* ordered Cd0.25Hg0.75S0.25Se0.75 (space group Pm): r2SCAN+rVV10 formation energy -0.3 eV per atom